Calculated properties

Compound; Case; Theory; Remark; Result
Si2H6 adsorbed on Si-terminated HfSi(210) (axes b < c < a); -; detailed balance with unit sticking on optB88-vdW//rev-vdW-DF2; "the same calculation in rev-vdW-DF2 missed its lab check on binding energies; an adsorbate has partly split"; "common logarithm of the desorption rate coefficient k_des in s⁻¹ at 200 °C -2.1; common logarithm of the desorption rate coefficient k_des in s⁻¹ at 300 °C 1.3; common logarithm of the desorption rate coefficient k_des in s⁻¹ at 400 °C 3.7"
Hhfac adsorbed on Al/Cu-terminated θ-CuAl2(101); Hhfac: hexafluoroacetylacetone (enol); detailed balance with unit sticking on rev-vdW-DF2; this method missed its lab check on binding energies; "common logarithm of the desorption rate coefficient k_des in s⁻¹ at 200 °C -0.9; common logarithm of the desorption rate coefficient k_des in s⁻¹ at 300 °C 2.4; common logarithm of the desorption rate coefficient k_des in s⁻¹ at 400 °C 4.7"
Ni(EtCp)2 adsorbed on Al-terminated Ni2Al3(10-11); -; detailed balance with unit sticking on rev-vdW-DF2; this method missed its lab check on binding energies; "common logarithm of the desorption rate coefficient k_des in s⁻¹ at 200 °C -1.8; common logarithm of the desorption rate coefficient k_des in s⁻¹ at 300 °C 2.0; common logarithm of the desorption rate coefficient k_des in s⁻¹ at 400 °C 4.7"
Al(dmap)(CH3)2 adsorbed on Al/Cu-terminated η2-CuAl(001) (axes b < c < a); dmap: 1-dimethylamino-2-propoxide; detailed balance with unit sticking on optB88-vdW//rev-vdW-DF2; the same calculation in rev-vdW-DF2 missed its lab check on binding energies; "common logarithm of the desorption rate coefficient k_des in s⁻¹ at 200 °C -1.0; common logarithm of the desorption rate coefficient k_des in s⁻¹ at 300 °C 2.5; common logarithm of the desorption rate coefficient k_des in s⁻¹ at 400 °C 5.0"
C2H4 adsorbed on Al-terminated NiAl(100); -; detailed balance with unit sticking on RPBE//rev-vdW-DF2; the same calculation in rev-vdW-DF2 missed its lab check on binding energies; "common logarithm of the desorption rate coefficient k_des in s⁻¹ at 200 °C 3.6; common logarithm of the desorption rate coefficient k_des in s⁻¹ at 300 °C 5.8; common logarithm of the desorption rate coefficient k_des in s⁻¹ at 400 °C 7.3"
Ir(C2H4)2Cp adsorbed on Si-terminated IrSi(011) (axes b < a < c); -; detailed balance with unit sticking on r2SCAN+rVV10//rev-vdW-DF2; the same calculation in rev-vdW-DF2 missed its lab check on binding energies; "common logarithm of the desorption rate coefficient k_des in s⁻¹ at 200 °C -3.4; common logarithm of the desorption rate coefficient k_des in s⁻¹ at 300 °C 0.6; common logarithm of the desorption rate coefficient k_des in s⁻¹ at 400 °C 3.4"
chlorine adatom on the (100) surface of rhodium; -; detailed balance with unit sticking on optB88-vdW//rev-vdW-DF2; the same calculation in rev-vdW-DF2 missed its lab check on binding energies; "common logarithm of the desorption rate coefficient k_des in s⁻¹ at 200 °C -25.2; common logarithm of the desorption rate coefficient k_des in s⁻¹ at 300 °C -18.3; common logarithm of the desorption rate coefficient k_des in s⁻¹ at 400 °C -13.5"
SiCl4 adsorbed on Ni(111); -; detailed balance with unit sticking on rev-vdW-DF2; this method missed its lab check on binding energies; "common logarithm of the desorption rate coefficient k_des in s⁻¹ at 200 °C 11.6; common logarithm of the desorption rate coefficient k_des in s⁻¹ at 300 °C 12.2; common logarithm of the desorption rate coefficient k_des in s⁻¹ at 400 °C 12.6"
adsorbed cyclic CH(SiI3)CHCHCHCH on the CoSi2(110) surface exposing both Co and Si; -; detailed balance with unit sticking on r2SCAN+rVV10//rev-vdW-DF2; the same calculation in rev-vdW-DF2 missed its lab check on binding energies; "common logarithm of the desorption rate coefficient k_des in s⁻¹ at 200 °C -0.4; common logarithm of the desorption rate coefficient k_des in s⁻¹ at 300 °C 3.2; common logarithm of the desorption rate coefficient k_des in s⁻¹ at 400 °C 5.8"
Al(Me-amd)Cl2 on CoAl(110) terminated by both Al and Co; Me-amd: N,N'-dimethylacetamidinate; detailed balance with unit sticking on r2SCAN+rVV10//rev-vdW-DF2; "the same calculation in rev-vdW-DF2 missed its lab check on binding energies; the slab's lower magnetic state isn't used"; common logarithm of the desorption rate coefficient k_des in s⁻¹ at 300 °C 0.0
CH2CHCCH adsorbate on a Si/Ti-terminated (131) slab of C54-type TiSi2 (bulk axes a < b < c); -; detailed balance with unit sticking on RPBE//rev-vdW-DF2; the same calculation in rev-vdW-DF2 missed its lab check on binding energies; "common logarithm of the desorption rate coefficient k_des in s⁻¹ at 200 °C -4.5; common logarithm of the desorption rate coefficient k_des in s⁻¹ at 300 °C -0.4; common logarithm of the desorption rate coefficient k_des in s⁻¹ at 400 °C 2.4"
Al(C2H5)2Cl adsorbed on the Al-terminated RuAl(100) surface; -; detailed balance with unit sticking on r2SCAN+rVV10//rev-vdW-DF2; the same calculation in rev-vdW-DF2 missed its lab check on binding energies; common logarithm of the desorption rate coefficient k_des in s⁻¹ at 300 °C 0.5
adsorbed C6H6 on Ir(100); -; detailed balance with unit sticking on optB88-vdW//rev-vdW-DF2; the same calculation in rev-vdW-DF2 missed its lab check on binding energies; "common logarithm of the desorption rate coefficient k_des in s⁻¹ at 200 °C -13.3; common logarithm of the desorption rate coefficient k_des in s⁻¹ at 300 °C -8.0; common logarithm of the desorption rate coefficient k_des in s⁻¹ at 400 °C -4.3"
CH3F on Hf/N-terminated HfN(100); -; detailed balance with unit sticking on rev-vdW-DF2; this method missed its lab check on binding energies; "common logarithm of the desorption rate coefficient k_des in s⁻¹ at 200 °C 10.5; common logarithm of the desorption rate coefficient k_des in s⁻¹ at 300 °C 11.2; common logarithm of the desorption rate coefficient k_des in s⁻¹ at 400 °C 11.7"
MoH2Cp2 adsorbed on Mo(111); -; detailed balance with unit sticking on RPBE//rev-vdW-DF2; "the same calculation in rev-vdW-DF2 missed its lab check on binding energies; an adsorbate's ring lies on the surface, and has nearly left its metal; some starts fell apart, so it may be short-lived"; "common logarithm of the desorption rate coefficient k_des in s⁻¹ at 200 °C -13.1; common logarithm of the desorption rate coefficient k_des in s⁻¹ at 300 °C -7.7; common logarithm of the desorption rate coefficient k_des in s⁻¹ at 400 °C -4.0"
Al(CH3CH(CH2)CH3)2F adsorbed on the aluminum-terminated (110) face of D0₂₃-type ZrAl3; -; detailed balance with unit sticking on optB88-vdW//rev-vdW-DF2; "the same calculation in rev-vdW-DF2 missed its lab check on binding energies; some starts fell apart, so it may be short-lived"; "common logarithm of the desorption rate coefficient k_des in s⁻¹ at 200 °C 0.1; common logarithm of the desorption rate coefficient k_des in s⁻¹ at 300 °C 3.4; common logarithm of the desorption rate coefficient k_des in s⁻¹ at 400 °C 5.6"
SiClI3 adsorbed on Mo/Si-terminated tetragonal MoSi2(110); -; detailed balance with unit sticking on RPBE//rev-vdW-DF2; the same calculation in rev-vdW-DF2 missed its lab check on binding energies; "common logarithm of the desorption rate coefficient k_des in s⁻¹ at 200 °C 2.8; common logarithm of the desorption rate coefficient k_des in s⁻¹ at 300 °C 5.3; common logarithm of the desorption rate coefficient k_des in s⁻¹ at 400 °C 7.0"
W((CH3)3CN)2(N(CH3)2)2 adsorbed on Si-terminated tetragonal WSi2(112); -; detailed balance with unit sticking on r2SCAN+rVV10//rev-vdW-DF2; the same calculation in rev-vdW-DF2 missed its lab check on binding energies; "common logarithm of the desorption rate coefficient k_des in s⁻¹ at 200 °C -14.0; common logarithm of the desorption rate coefficient k_des in s⁻¹ at 300 °C -7.5; common logarithm of the desorption rate coefficient k_des in s⁻¹ at 400 °C -3.0"